Calculated properties

surface-bound Ru(OH) on aluminum-terminated RuAl(100) was studied in optB88-vdW//rev-vdW-DF2 (remark: the same calculation in rev-vdW-DF2 missed its lab check), where its formation energy relative to Ru(s), H2O(g) and H2(g) equals 0.43 eV.
An O atom (bonded to 2 In and 2 Zn; 2.96 Å from the defect) at interstitial H (charge +1; as a hydroxyl; nearest metals Zn at 2.4 Å, In at 2.6 Å, In at 2.7 Å, In at 2.8 Å and In at 2.8 Å) in amorphous InGaZnO4 quenched at 3 K/ps was studied in HSE06 on r2SCAN geometries (remark: such values missed their lab check; a learned potential made the glass), where its C_Q(¹⁷O) equals -2.90 MHz.
Within ωB97M-V//r2SCAN+rVV10, the reaction Al* + 3 F* + 2 HI(g) → Al vacancy + AlFI2(g) + 2 HF(g) at a top Al atom (originally bonded to 2 O and 2 F) on F-covered amorphous Al2O3 (7.2 F atoms/nm²) (periodic surface cell, 1.11 nm² in area) (remark: r2SCAN+rVV10 missed its lab check on which materials etch; one patch of a glass that a learned potential made; the surface is metastable, as it has a lower form) is found to have an energy change of the overall reaction per etched atom of 3.81 eV.
The reaction MoOF4 → MoOF3* + F* at a full inhibitor layer of bis(dimethylamino)dimethylsilane (bound by SiMe2(NMe2)2 + H* → SiC4H12N* + C2H7N; 2.1 per nm²), less one molecule per cell, on a-SiO2 with an OH site density of 4.1 sites/nm² (1.45 nm² of surface per supercell) was studied in r2SCAN+rVV10 (remark: not checked against measurements; one patch of a glass that a learned potential made; the reference layer relaxed to a lower form; the slab has a lower form), where its transition-state energy relative to the separated reactants equals 0.92 eV, its inhibitor-induced shift in transition-state energy (inhibited minus uninhibited surface, each at its best site) equals 1.17 eV and its adsorbed-product state energy with respect to the isolated reactants equals -0.87 eV.
ZrReSi (space group P-62m) (r2SCAN structure) was studied in r2SCAN + Boltzmann transport with a constant mean free path (remark: this method missed its lab check; so anisotropic that a polycrystal's value can lie far from the mean), where its effective carrier density derived from the magnitude of the averaged Hall coefficient at 295 K equals 0.355 ×10²² cm⁻³ and its Hall mobility at 295 K divided by the mean free path in nm equals 4.73 cm2/V·s.
Within r2SCAN+rVV10, a T-phase (P42/nmc) ZrO2 (112) film with 8 layers of metal ions and vacuum on both sides (clean slab, indexed to a 3.6 × 3.6 × 5.2 Å bulk cell) (remark: not checked against measurements; it may have no barrier to the lower form; only metastable; the k-mesh can miss a band edge) is found to have an electron affinity from the bulk CBM, averaged over both surfaces of 1.67 eV.
the gas-phase reaction AlMe3 + NH3 → AlMe2(NH2) + CH4 was studied in r2SCAN-D4//PBE0-D3(BJ) (remark: not checked against measurements), where its ΔH_298K for the reaction equals -104.1 kJ mol⁻¹.
Within LAK, Ca5Au3 (space group I4/mcm) (r2SCAN structure) is found to have a ρλ along the a axis at constant λ of 22.7 ×10⁻¹⁶ Ω m², a c-axis ρ₀λ figure of merit in the constant-mean-free-path approximation of 24.3 ×10⁻¹⁶ Ω m² and a product of bulk resistivity and electron mean free path ρ0λ (constant λ, conductivity averaged over directions) of 23.2 ×10⁻¹⁶ Ω m².